| crystal | system | functional | remark | core-level O 1s binding energy (from the vacuum level of the adsorbate-free surface, calibrated to one measured line) [eV] | core-level O 1s binding-energy shift (relative to the substrate's own line) [eV] |
|---|---|---|---|---|---|
| aminated m-HfO2(001) with 3.8 bridging NH2/nm² and 3.8 bridging OH/nm² | O atom (bonded to N of the surface) of reacted O3 (split into HO2 (with H from the slab, on Hf) and H2NO (with NH2 from the slab, with no bond to the surface)), surface coverage 0.95 nm⁻² | HSE06 ΔSCF on r²SCAN+rVV10 geometries | its lab check passed, but had no case like this; the surface is metastable, as it has a lower form; other products may be lower; less sure, as electrons probably drifted into a level that the hole pulls down | 537.39 | 2.70 |